AgNiPd3 (C2/c)
functional: GGA-PBEsol
remark: doubtful: it relaxed to a cell whose proportions differ from the given one's by over 8%
ΔE_mix vs. Immm Pd4Ag and Immm Ni4Ag: 25.05 meV/atom
Hill-averaged Poisson ratio: 0.361
longitudinal sound velocity vl (polycrystalline): 4.755 km/s
polycrystalline transverse sound velocity: 2.215 km/s
θD from elastic constants: 306.5 K